Computed values

With r2SCAN+rVV10, we obtain for orthorhombic BaI₂(001) on top of hexagonal GaS(0001) a work of separation of 0.198 J/m², a shortest distance across of 3.55 Å and an interface dipole of 0.267 eV.

Calculations on BiITe/HgI₂ bilayer with HSE06 with r2SCAN's spin-orbit shift yield a calculated lower sheet's gap of 2.56 eV and a calculated upper sheet's gap of 1.17 eV.

Calculations on a Zn₀.₄₃₇₅Hg₀.₅₆₂₅S/MgS heterostructure, strained to GaAs (001) with HSE06+SOC yield an electron barrier from the first layer into the second of 1.78 eV, a hole barrier from the first layer into the second of 1.35 eV, a calculated first layer's gap of 1.40 eV and a calculated second layer's gap of 4.53 eV.

With r2SCAN+rVV10, we obtain for orthorhombic Na₂PtO₂(011) on top of tetragonal HfO₂(101) a work of separation of 0.751 J/m², a shortest distance across of 2.08 Å and an interface dipole of -2.05 eV.

With r2SCAN+rVV10, we obtain for MoTe₂ monolayer on a Pb(100) electrode a unrelaxed work of separation of 0.363 J/m², a spacing of 3.46 Å, a work function of the contact of 3.98 eV and a change of vacuum level on adding the sheet of 0.187 eV.

Calculations on In3 Se4 Tl1 (I422) with r2SCAN meta-GGA yield an energy of formation of -0.62 eV/atom.

Calculations on the Ru(0001)/Y₂SiO₅(001) (X2 oxyorthosilicate type) interface with r2SCAN+rVV10 with HSE06 band edges yield an electron barrier of 3.06 eV.

Measurements on the interface of Si with Si0.5Ge0.5 find a conduction band offset of 30 meV (Si0.5Ge0.5's edge is the higher, film, strained, on unstrained Si (y = 0), error 60 meV, in situ x-ray photoemission) and a valence band offset of 240 meV, or 0.24 eV (Si0.5Ge0.5's edge is the higher, film, strained, on Si0.75Ge0.25 buffer, error 60 meV, in situ x-ray photoemission). Calculations on a Si/Ge₀.₅Si₀.₅ heterostructure, strained to Si (110) with HSE06+SOC yield an electron barrier from the first layer into the second of 0.110 eV, a hole barrier from the first layer into the second of -0.539 eV, a calculated first layer's gap of 1.12 eV and a calculated second layer's gap of 0.693 eV.

Calculations on Im-3m Na(111) on P63/mmc Zr2InN(0001) with r2SCAN+rVV10 yield a work of separation of 1.28 J/m², a shortest distance across of 3.18 Å and a contact potential of -1.89 eV.

With r2SCAN+rVV10, we obtain for tetragonal Zr₃GeO₈(001) on top of cubic BaSe(100), lattice match 2 a work of separation of 0.835 J/m², a shortest distance across of 2.32 Å and an interface dipole of 0.968 eV.

Calculations on hexagonal LaZn₅(0001) deposited on rhombohedral CaSnO₃(0001) with r2SCAN+rVV10 with HSE06 band edges (remark: this method failed a lab check: a barrier's change between two metals on one substrate) yield an electron barrier of 0.176 eV and a hole barrier of 4.63 eV.

Calculations on hexagonal MoTe₂(0001) on a trigonal SrGeTeO₆(112̄0) substrate, lattice match 2 with r2SCAN+rVV10 with HSE06 band edges yield a valence offset (film less substrate) of 3.60 eV and a conduction offset (film less substrate) of -0.438 eV.

Calculations on Fm-3m ScS(100) on Fm-3m ZrO2(111) with r2SCAN+rVV10 with HSE06 band edges (remark: this method failed a lab check: a barrier's change between two metals on one substrate) yield an electron barrier of 0.490 eV and a hole barrier of 4.51 eV.

With r2SCAN+rVV10 with HSE06 band edges, we obtain for hexagonal MoS₂(0001) on a hexagonal CdS(0001)A substrate a valence offset (film less substrate) of 0.186 eV and a conduction offset (film less substrate) of -0.560 eV.

Calculations on the (10-11) surface of Hf4GaC2 (P63/mmc) with r2SCAN meta-GGA yield a surface energy of 2.15 J/m2.

With r2SCAN+rVV10, we obtain for cubic Ag(110) on top of tetragonal AlGaAs₂(112) [zincblende (110)], lattice match 2 (remark: this method failed a lab check: work of separation) a work of separation of 1.18 J/m².